First-principles data

1. Lu-substituted wurtzite AlN (33.3% cation-site substitution), fully relaxed, one Al32Lu16N48 SQS, lowest unconstrained polarization switching pathway found for 48 f.u.: GGA-PBEsol (remark: not checked against measurements) switching barrier 50.4 meV per formula unit
2. polar orthorhombic (Pca21) Hf0.5Zr0.5O2 with La on 6.25% of the cation sites and compensating vacancies on 1.56% of the O sites, (111) film biaxially strained by -2%, one Hf15Zr15La2O63 SQS, P reversal in 32 f.u., lowest path found, path unconstrained: r²SCAN (remark: not checked against measurements) switching barrier 47.2 meV per formula unit
3. Zn and Si co-doped wurtzite AlN (4.17% and 4.17% of cation sites, respectively), fully relaxed, one Al44Zn2Si2N48 SQS, lowest unconstrained polarization switching pathway found for 48 f.u.: r2SCAN+rVV10 (remark: not checked against measurements) switching barrier 92.3 meV per formula unit
4. cation-codoped polar orthorhombic ZrO2 containing Lu (6.25% of cation sites) and Ta (6.25% of cation sites), zero external stress, one special quasi-random Zr28Lu2Ta2O64 cell, domain-wall-free switching with interchange of the spacer and polar layers: HSE06 on r2SCAN+rVV10 geometries (remark: not checked against measurements; the band's highest image may be no saddle; may be too low, as this method's own top may lie elsewhere; another path to the same state is lower) switching barrier 29.6 meV per formula unit
5. polar orthorhombic (Pca21) Hf0.5Zr0.5O2 with Y on 12.5% of the cation sites, Ti on 6.25% of the cation sites and compensating vacancies on 3.12% of the O sites, stress-free, one quasi-random Hf13Zr13Y4Ti2O62 cell, lowest unconstrained path found for polarization reversal in 32 formula units: HSE06 on r2SCAN+rVV10 geometries (remark: not checked against measurements) switching barrier 54.4 meV per formula unit
6. polar orthorhombic (Pca21) ZrO2 with Mn on 6.25% of the cation sites and compensating vacancies on 3.12% of the O sites, zero external stress, one special quasi-random Zr30Mn2O62 cell, domain-wall-free switching with interchange of the spacer and polar layers: r2SCAN+rVV10 (remark: not checked against measurements) switching barrier 48.3 meV per formula unit, energy of the reversed state relative to the start, with the dopants left in place 38.9 meV per formula unit, spontaneous polarization (half the charge switched along c) 47.6 μC/cm²
7. polar orthorhombic (Pca21) Hf0.5Zr0.5O2 with Mg on 3.12% of the cation sites and compensating vacancies on 1.56% of the O sites, cell relaxed to zero stress, single Zr16Hf15MgO63 SQS, all units switched together via the tetragonal structure: r2SCAN+rVV10 (remark: not checked against measurements) switching barrier 48.3 meV per formula unit, energy of the reversed state relative to the start, with the dopants left in place 10.4 meV per formula unit, spontaneous polarization (half the charge switched along c) 49.6 μC/cm²
8. B-substituted wurtzite Al0.75Sc0.25N (8.33% cation-site substitution), (0001) layer under equibiaxial strain of +3%, one Al32Sc12B4N48 special quasi-random cell, domain-wall-free polarity inversion through the h-BN-like layered structure: r²SCAN (remark: not checked against measurements) switching barrier 127.3 meV per formula unit, energy of the reversed state relative to the start, with the dopants left in place 13.9 meV per formula unit